DFT results

DFT-r2SCAN gives Ir on Zn's site in ZnInGaO4 in R3m (ordered model, charge +3) a smallest eigenvalue of the on-site force-constant matrix of Ir of 34.1 eV/Å², an intermediate principal value of the onsite force-constant tensor Φ<sub>ii</sub> of the iridium atom of 48.2 eV/Å² and a largest eigenvalue of the on-site force-constant matrix of Ir of 48.2 eV/Å².